Within rev-vdW-DF2, RhH(PF<sub>3</sub>)<sub>4</sub> on Si-terminated RhSi(011) in the MnP structure, indexed with b < a < c is found to have a longest Rh-P bond length within the adsorbate of 2.25 Å, a longest F-P bond length within the adsorbate of 1.58 Å and a Rh-H bond length within the adsorbate of 1.67 Å. Within PBEsol ΔSCF on r2SCAN+rVV10 geometries, a Zr atom (in a molecule with no bond to the surface; bonded to 3 N and 5 C) of intact adsorbed ZrCp(NMe2)3 on amorphous SiO<sub>2</sub> with 4.1 Si-CH<sub>3</sub> groups/nm² (adsorbed at a surface density of 0.69 × 10¹⁴ per cm²) (remark: not checked against measurements; one small patch, and a learned potential made the glass; less sure for a transition metal in a compound) is found to have a core-level Zr 3d5/2 binding-energy shift (relative to Zr bonded to 3 N and 5 C in gaseous ZrCp(NMe2)3) of -0.73 eV.